{"formula": "Hf7B6C3", "sg": "Cmmm", "xc": "r²SCAN", "C_abs/V of a small sphere in water (400–700 nm) [μm²/μm³]": 12, "C_abs/V of a small sphere in water (700–1350 nm) [μm²/μm³]": 5.1}
{"formula": "Ru2TiSi", "sg": "Fm-3m", "xc": "r²SCAN", "heat of formation [eV per atom]": -1.0}
{"formula": "HfTi3CN3", "sg": "Pm-3m", "xc": "r²SCAN", "average Bader charge of Hf [e]": 2.21, "average Bader charge of Ti [e]": 1.79, "average Bader charge of C [e]": -1.96, "average Bader charge of N [e]": -1.87}
{"formula": "Ra2H2Te", "sg": "I4/mmm", "xc": "r2SCAN+rVV10", "energy separation between the two highest valence bands [eV]": 0.00}
{"formula": "C7H2Br2FN", "sg": "P21/c", "xc": "r2SCAN+rVV10", "me* (DOS) [m_0]": 4.7, "effective density of states in the conduction band at 300 K [cm^-3]": 2.6e+20, "energy of the next conduction band above the lowest one [eV]": 0.00, "effective mass of holes [m_0]": 3.9, "mh* (DOS) [m_0]": 3.7, "valence-band effective DOS at 300 K [cm^-3]": 1.8e+20}
{"formula": "Hf2IrCu", "sg": "Fm-3m", "xc": "r²SCAN", "Re(ε) at 633 nm": -4.3, "imaginary permittivity ε″ at 633 nm": 13}
{"formula": "Cs3Li2UCl9", "sg": "P-3m1", "xc": "r2SCAN+U", "magnetization [T]": 0.052}
{"formula": "Zn5Ga2Al12", "sg": "Immm", "xc": "r²SCAN", "L* (CIELAB colour)": 93, "CIELAB a*": -2, "CIELAB yellow-blue coordinate b*": -3, "CIELAB chroma": 3}
{"formula": "Y2Ir7B3", "sg": "P6/mmm", "xc": "r²SCAN", "density of states at the Fermi level with spin-orbit coupling [per eV per atom]": 0.51, "spin-orbit-corrected cohesive energy E_coh [eV per atom]": 6.60}
{"formula": "Rb3SrMn2F9", "sg": "P-3m1", "xc": "r2SCAN+U", "maximum local spin magnetic moment μ_spin within a sphere [μ_B]": 4.24}
{"formula": "VPd3Pt3", "sg": "P63/m", "xc": "r²SCAN", "density of states at the Fermi level with spin-orbit coupling [per eV per atom]": 0.71}
{"formula": "Fr2WF7", "sg": "C2/c", "xc": "r2SCAN+U", "V/N [Å3/atom]": 20}
{"formula": "La2Fe7", "sg": "R-3m", "xc": "r²SCAN", "heat of formation [eV per atom]": 0.1}
{"formula": "CaNbF6", "sg": "C2/m", "xc": "r²SCAN", "size of the Nb NMR quadrupolar coupling CQ [MHz]": 106, "highest Nb NQR frequency [MHz]": 17.6}
{"formula": "Mg2Ni3Ge2", "sg": "Pmma", "xc": "r²SCAN", "density of states at the Fermi energy [per eV per atom]": 0.41}
{"formula": "BaSrAuZn", "sg": "Amm2", "xc": "r²SCAN", "Ba-5d N(EF) per eV per Ba atom": 1.09, "Sr-4d N(EF) per eV per Sr atom": 0.61, "Au-5d N(EF) per eV per Au atom": 0.042, "Zn-3d N(EF) per eV per Zn atom": 0.006}
{"formula": "ThRhP", "sg": "P63/mmc", "xc": "r²SCAN", "phosphorus 3p occupation number per atom": 3.6, "band center ε_3p − EF of occupied P states [eV]": -3.97}
{"formula": "Y2ScN3", "sg": "Immm", "xc": "r2SCAN with spin–orbit coupling", "r2SCAN Eg w/ SOC [eV]": 0.48}
{"formula": "ScZr4Te8", "sg": "R-3m", "xc": "r2SCAN+rVV10", "computed band gap Eg [eV]": 0.0}
{"formula": "FeV(PO4)2F2", "sg": "P-1", "xc": "r2SCAN+U", "a-axis electron effective mass [m_0]": 1.7, "electron effective mass in a direction tilted 20 degrees from the c axis [m_0]": 10, "electron effective mass at 9° from the normal to the ac plane [m_0]": 16}
{"formula": "BaAg2SiTe3Se", "sg": "P1", "xc": "r2SCAN+rVV10", "formation energy relative to the convex hull [meV atom⁻¹]": 35, "E_coh [eV per atom]": 3.63, "mass density [g/cc]": 5.83, "formation energy per atom including spin-orbit coupling [eV per atom]": -0.675}
{"formula": "Tl3Bi(AsO4)2", "sg": "P-3m1", "xc": "r²SCAN", "me* in the ab plane [m_0]": 0.42, "me*[001] [m_0]": 1.3}
{"formula": "Rb2TbBiSe4", "sg": "P2/m", "xc": "r2SCAN+rVV10", "V/N [Å3/atom]": 31}
{"formula": "Ca4RhCu", "sg": "C2/c", "xc": "r²SCAN", "nearest-neighbour Ca–Rh distance [Å]": 2.87, "nearest-neighbour Ca–Cu distance [Å]": 2.97}
{"formula": "KNaFe2Cl8", "sg": "C2/m", "xc": "r2SCAN+U+rVV10", "hole eff. mass (b direction) [m_0]": 3.9, "mh* normal to the bc plane [m_0]": 6.9, "hole effective mass along the c axis [m_0]": 25}
{"formula": "Ca3Fe4P4", "sg": "I-43m", "xc": "r²SCAN", "elastic modulus c11 [GPa]": 164, "elastic modulus c12 [GPa]": 27.1, "elastic modulus c44 [GPa]": 43.7}
{"formula": "LaCuZnAl2", "sg": "Imm2", "xc": "r²SCAN", "La-5d N(EF) per eV per La atom": 0.93, "La-4f N(EF) per eV per La atom": 0.074, "Cu-3d N(EF) per eV per Cu atom": 0.096, "Zn-3d N(EF) per eV per Zn atom": 0.011, "Al-3p N(EF) per eV per Al atom": 0.33}
{"formula": "CsZnNpTe3", "sg": "Cmcm", "xc": "r2SCAN+rVV10", "cesium 5p occupation number per atom": 6.0, "centroid of the occupied Cs 5p PDOS (E_VBM = 0) [eV]": -9.25, "zinc 3d occupation number per atom": 10, "centroid of the occupied Zn 3d PDOS (E_VBM = 0) [eV]": -7.69, "neptunium 6d occupation number per atom": 2.1, "neptunium 5f occupation number per atom": 4.2}
{"formula": "BaLaAgSe2S", "sg": "Cmcm", "xc": "r2SCAN+rVV10", "a-axis electron effective mass [m_0]": 0.50, "b-axis electron effective mass [m_0]": 0.77, "me*[001] [m_0]": 1.0}
{"formula": "Na3CeSb2Te6", "sg": "C2/m", "xc": "HSE06", "computed band gap Eg [eV]": 1.9}
{"formula": "Ag2AuBr6", "sg": "P21/c", "xc": "r2SCAN+rVV10", "average Bader volume per Ag atom [Å^3]": 20.6, "average Bader volume per Au atom [Å^3]": 20.5, "average Bader volume per Br atom [Å^3]": 31.6}
{"formula": "CsRb2YF6", "sg": "C2/m", "xc": "r2SCAN shifted to the HSE06 gap", "direct absorption edge (α = 1 μm⁻¹) [eV]": 8.24, "computed absorption edge offset above Eg [eV]": 0.25, "direct absorption edge (α = 10 μm⁻¹) [eV]": 9.39, "direct-transition absorption coefficient α(589 nm) [per μm]": 0.00, "ideal solar cell efficiency for a 0.5 μm thick absorber with direct absorption only [%]": 0.0}